Simulation summary

We ran transition-state theory on rev-vdW-DF2//r2SCAN+rVV10 on the reaction C4H9S* + H2 → Et2S + H* at a full inhibitor layer of diethyl sulfide (bound by Et2S → C4H9S* + ½ H2; 2.7 per nm²) on Cu (111), bare (A = 1.48 nm², P = 10 Pa) (remark: r2SCAN+rVV10 missed its lab check on layers' densities and losses; other bonds change too) and found that its E_a,des of the gaseous product at 250 °C (Arrhenius) is 0.62 eV and its log10(k_des/s⁻¹) of the gaseous product at 250 °C is 11.6.
We ran transition-state theory on HSE06-D3(BJ)//r2SCAN+rVV10 on the reaction Mo(NtBu)2(NMe2)* + H2 → MoH(NtBu)2* + HNMe2 on amorphous Ta2O5 with 4.7 OH per nm², carrying the product of O-H* + Mo(NtBu)2(NMe2)2 → O-Mo(NtBu)2(NMe2)* + HNMe2 (1.27 nm² cell, gas at 10 Pa) (remark: not checked against measurements; one patch of a glass that a learned potential made; the reference surface relaxed to a lower form; the slab has a lower form) and found that its log10 of net reaction events per site per second at 150 °C, disregarding competing reactions is -10.3, its log10 of net reaction events per site per second at 250 °C, disregarding competing reactions is -7.9, its log10 of net reaction events per site per second at 350 °C, disregarding competing reactions is -6.2 and its log10 of net reaction events per site per second at 450 °C, disregarding competing reactions is -5.0.
We ran r2SCAN+rVV10 on the reaction HfCp2Me2 → C12H15Hf* + H* (by C-H scission; HfCp2Me2 = bis(cyclopentadienyl)dimethylhafnium) at a full inhibitor layer of (dimethylamino)trimethylsilane (bound by SiMe3(NMe2) → SiC5H14N* + ½ H2; 1.9 per nm²), less one molecule per cell, on Ru (0001), bare (lateral cell area: 1.57 nm²) (remark: not checked against measurements; no path to this product was searched; the inhibitors move aside, over an unknown barrier) and found that its ΔE_r for forming the adsorbed products from the non-interacting reactants is -2.60 eV.
We ran transition-state theory on optB88-vdW//r2SCAN+rVV10 (no better than guessing on published processes) on the initial uptake of tetraisopropoxohafnium with no inhibitor on bare Cu(111) versus methylated amorphous SiO2 (a model of SiOCH), with 2.8 Si-CH3 and 1.4 OH per nm² (precursor at 10 Pa) (remark: r2SCAN+rVV10 missed its lab check on sticking probabilities; first steps on ideal surfaces, not a film's selectivity; one patch of a glass that a learned potential made; the slab may have a lower form; this approach missed its lab check on selectivity; uptake on Cu(111) may be too high) and found that its log10(R_Cu(111)/R_SiOCH) for uptake at 250 °C is -0.1 and its log10(R_Cu(111)/R_SiOCH) for uptake at 350 °C is -0.8.
We ran optB88-vdW//r2SCAN+rVV10 on the reaction Mo(CO)6 → Mo(CO)5* + CO* at a full inhibitor layer of trimethoxy(propyl)silane (bound by Si(nPr)(OMe)3 → SiC5H13O2* + CH3O*; 1.7 per nm²) on clean TiN (100) facet (lateral cell area: 1.78 nm²) (remark: not checked against measurements) and found that its ΔE_r for forming the adsorbed products from the non-interacting reactants is -0.56 eV.
We ran transition-state theory on optB88-vdW//r2SCAN+rVV10 on the reaction O-H* + B2H6 → O-B2H5* + H2 on a-HfO₂ with an OH site density of 6.7 sites/nm² (A = 1.19 nm², P = 10 Pa) (remark: not checked against measurements; one patch of a glass that a learned potential made; other bonds change too) and found that its log10(k_des/s⁻¹) of the gaseous product at 250 °C is 13.0.
We ran transition-state theory on rev-vdW-DF2//r2SCAN+rVV10 on the reaction Ru(EtCp)2 → Ru(EtCp)* + EtCp* (Ru(EtCp)2 = bis(ethylcyclopentadienyl)ruthenium) on Co(0001), with a full layer of H in fcc hollows (0.84 nm² cell, gas at 10 Pa) (remark: this method missed its lab check on sticking probabilities; a higher saddle may lie on the way; an unconfirmed saddle; another reaction may be faster; crowded by its periodic images; with estimated vibrations) and found that its log k (base 10, k in s⁻¹) for the surface reaction from the adsorbed state at 250 °C is -9.1.
When tetrakis(dimethylamido)hafnium adsorbed on a full inhibitor layer of aniline (bound by aniline → C6H6N* + H*; 2.7 per nm²) on bare NiSi(010), in the setting Pnma, whose b is the shortest axis (1.13 nm² cell) is calculated with r2SCAN+rVV10 (remark: not checked against measurements; the slab has a lower form), the molecular E_ads, negative for exothermic adsorption is -1.06 eV.
When tetrakis(dimethylamido)hafnium adsorbed on a full inhibitor layer of CF3C2H4SH (bound by CF3C2H4SH → C3H4SF3* + ½ H2; 6.1 per nm²), less one molecule per cell, on W (110), bare (lateral cell area: 1.48 nm²) is calculated with transition-state theory on r2SCAN+rVV10 (remark: not checked against measurements; the reference layer relaxed to a lower form; with estimated vibrations), the log10 of the molecular desorption rate constant in s⁻¹ at 150 °C is 12.9.
We ran transition-state theory on optB88-vdW//r2SCAN+rVV10 on H2 adsorbed on Si(100)-(2×1), with one H on each dimer atom, carrying the product of Si-H* + MoO2Cl2 → Si-MoO2Cl* + HCl (with one of its O inserted into a bond of the surface) (A = 1.18 nm², P = 10 Pa) (remark: not checked against measurements; a structure isn't fully relaxed; the precursor's own reaction is doubtful) and found that its log10 θ_eq of the intact molecule at 250 °C, neglecting reactions is -9.7.
We ran transition-state theory on ωB97M-V//r2SCAN+rVV10 on the reaction CoCp(CO)2 → Co(C5H5)(CO)* + CO (CoCp(CO)2 = dicarbonyl(cyclopentadienyl)cobalt) at a full inhibitor layer of acetic acid (bound by AcOH + OH* → C2H3O2* + H2O; 0.7 per nm²) on methylated amorphous SiO₂ with 2.8 × 10¹⁴ Si-CH₃/cm² and 1.4 × 10¹⁴ OH/cm² (SiOCH model) (A = 1.45 nm², P = 10 Pa) (remark: not checked against measurements; one patch of a glass that a learned potential made; the slab may have a lower form; with estimated vibrations) and found that its log10(k_des/s⁻¹) of the gaseous product at 250 °C is 13.0.
When the reaction Ru(acac)2* + H2 → RuH(acac)* + Hacac on amorphous MoO3 with 4.1 OH per nm² (a model of molybdenum's native oxide), carrying the product of O-H* + Ru(acac)3 → O-Ru(acac)2* + Hacac (1.46 nm² cell) is calculated with rev-vdW-DF2//r2SCAN+rVV10 (remark: not checked against measurements; one patch of a glass that a learned potential made; the precursor's own reaction is doubtful), the activation barrier from the adsorbed state is 1.49 eV, the transition-state energy relative to the separated reactants is 1.41 eV, the ΔE_r for forming the adsorbed products from the non-interacting reactants is 0.11 eV, the reaction energy from the separated reactants to the separated products is 1.96 eV and the gaseous product desorption energy is 1.84 eV.
We ran r2SCAN+rVV10 on the reaction O-H* + Ru(EtCp)2 → O-Ru(EtCp)* + EtCpH (Ru(EtCp)2 = bis(ethylcyclopentadienyl)ruthenium) at a full inhibitor layer of acetic acid (bound by AcOH + OH* → C2H3O2* + H2O; 3.8 per nm²), less one molecule per cell, on disordered RuO₂ layer on Ru(0001), with 3.8 OH per nm² (a model of ruthenium's native oxide) (lateral cell area: 1.57 nm²) (remark: one patch of a glass that a learned potential made; the reference layer relaxed to a lower form) and found that its r‡(H–C) for the reacting atoms is 1.33 Å, its r‡(Ru–O) for the reacting atoms is 2.04 Å, its r‡(O–H) for the reacting atoms is 1.23 Å, its r_TS(Ru–C), shortest of 5 reacting contacts is 2.40 Å and its longest of the 5 reacting Ru–C distances at the transition state is 3.91 Å.
We ran r2SCAN+rVV10 on the reaction HfCp(NMe2)3 → C11H22HfN3* + H* (by C-H scission; HfCp(NMe2)3 = (cyclopentadienyl)tris(dimethylamido)hafnium) on bare NiAl(110) (0.92 nm² cell) (remark: this method missed its lab check on barriers; crowded by its periodic images) and found that its activation barrier from the adsorbed state is 1.24 eV.
When H2 adsorbed on amorphous TiO₂ with 4.1 OH/nm² after ruthenocene reacts as O-H* + RuCp2 → O-Ru(C₅H₅)* + CpH (lateral cell area: 1.46 nm²) is calculated with transition-state theory on optB88-vdW//r2SCAN+rVV10 (remark: not checked against measurements; includes a rearrangement of the surface; one patch of a glass that a learned potential made), the log10 of the molecular desorption rate constant in s⁻¹ at 150 °C is 12.8.
We ran optB88-vdW//r2SCAN+rVV10 on the reaction MoO2Cl2 → MoO2Cl* + Cl* at a full inhibitor layer of butanethiol (bound by BuSH → C4H9S* + ½ H2; 7.0 per nm²), less one molecule per cell, on Rh (111), bare (lateral cell area: 0.99 nm²) (remark: not checked against measurements; its electronic state is in doubt; r2SCAN+rVV10's magnetism here may be an artefact; the reference layer relaxed to a lower form) and found that its transition-state energy relative to the separated reactants is 1.19 eV, its activation barrier from the adsorbed state is 2.00 eV and its ΔE_r for forming the adsorbed products from the non-interacting reactants is 1.19 eV.